Computed values

Task: estimate the PET-MAD-S 1.6 (machine-learned potential) result for Ta3VS10 (space group No. 38).
Answer: mean atomic volume 27.7 A^3/atom